At the PBEsol (partly with r2SCAN force constants) + T-matrix and Boltzmann transport level, carbon on the boron site in zinc-blende boron phosphide (charge-neutral paramagnetic centers with 1 unpaired electron, N<sub>def</sub> = 1×10^20 cm^-3) (remark: the same calculation in r2SCAN missed its lab check; leaves out scattering by the defect's spin or reorientation; from a small supercell, whose images affect the defect strongly; sensitive to a small gap between the defect's levels) shows a mean defect scattering rate of 1.5 THz phonons of 0.0067 ns⁻¹, a mean defect scattering rate of 2 THz phonons of 0.021 ns⁻¹, a mean defect scattering rate of 3 THz phonons of 0.11 ns⁻¹, a mean defect scattering rate of 4 THz phonons of 0.36 ns⁻¹, a mean defect scattering rate of 6 THz phonons of 2.7 ns⁻¹ and a mean defect scattering rate of 8 THz phonons of 7.2 ns⁻¹.